dangling bond of Si3≡Si• type near the Si(001)/SiO₂ interface, 0.7 Å into the Si from interface 2, total charge +1, reaction: Si-H + H in a bond of the channel → bare Si + H2 by HISS (remark: one path at one site in one model; an end point may not be fully relaxed; the reactants have a lower arrangement; the same calculation in HSE06 missed its lab check) => forward barrier 0.81 eV, reaction energy (final less initial state) 0.47 eV
pair of neutral Ca and Ba atoms in vacuum, head-on impact, CM-frame energies, lowest electronic state obtained by scalar-relativistic r2SCAN (remark: not checked against measurements; the basis may hold a barely bound electron too tightly) => distance of closest approach (at 1000 eV) 0.610 Å
gas-phase dissociative electron attachment e⁻ + InMe(OiPr) → InMe + OiPr⁻ by ωB97M-V//ωB97X-D3(BJ) (remark: not checked against measurements) => thermochemical threshold energy at 0 K 0.17 eV
monoclinic HfO2 in P21/c, N on O's site next to interstitial H, charge -1, spin 1/2, on the O site with 3 Hf at a mean 2.08 Å, about C1 symmetry, nucleus: Hf with 7 O at 2.06 to 2.24 Å, 3.38 Å from the atom with the most spin by HSE06 hybrid DFT (remark: hardly checked against measurements for such a metal; this charge is never the stable one; the orbital term is left out, and may be large; the isotropic part lacks core polarization) => principal ¹⁷⁷Hf hyperfine value (smallest in size) 14.2 MHz, principal ¹⁷⁷Hf hyperfine value (middle in size) 16.6 MHz, principal ¹⁷⁷Hf hyperfine value (largest in size) 17.4 MHz
NH3 adsorbed on Si(100)-(2×1), with one Cl on each dimer atom, coverage 0.85 per nm², intact by r2SCAN+rVV10 => deformation energy of the surface 0.48 eV, deformation energy of the adsorbate 0.00 eV, interaction energy of the deformed adsorbate and surface -0.73 eV, nonlocal dispersion term of the adsorption energy -0.20 eV, zero-point energy change on adsorption 0.13 eV, highest harmonic wavenumber of the adsorbate 3499 cm-1
amorphous InGaZnO_x (In/Ga/Zn molar ratio 4/2/3), In atom (neighbours O at 2.08, 2.11, 2.16, 2.18 and 2.23 Å; nearest metal In at 3.30 Å; 2.34 Å from the defect) at an O vacancy (charge +1; the missing O was bonded to 4 In; nearest metals In at 2.2 Å, In at 2.3 Å, In at 2.4 Å, In at 2.5 Å and In at 3.2 Å) by r2SCAN meta-GGA (remark: a learned potential made the glass; it may ionize in a larger cell; this form is never the stable one in HSE06) => net s spin on the atom (in its PAW sphere) 0.015 electrons, net p spin on the atom (in its PAW sphere) 0.006 electrons, net d spin on the atom (in its PAW sphere) 0.004 electrons
cubic In₂O₃, Ti_In-Va_In pair, charge -1, spin 1/2, on the In site with 6 O at a mean 2.18 Å and the In site with 6 O at a mean 2.19 Å, about C1 symmetry, nucleus: In with 6 O at 2.13 to 2.23 Å, 4.7 Å from the atom with the most spin by DD-PBE0 on HSE06 geometries (remark: this charge is never the stable one; the sign means little, as η is near 1) => quadrupole coupling eQVzz/h of ¹¹⁵In -111 MHz
amorphous Ga₂O₃ network, one He atom, at the minimum-energy site of one simulation cell, centre 2.44 Å from the closest atom of the guest-free glass, closest contact He···Ga = 2.46 Å by r2SCAN+rVV10 (remark: not checked against measurements; a learned potential made the glass) => solution energy (from the free gas, negative if bound) 0.22 eV, zero-point correction to the solution energy 0.06 eV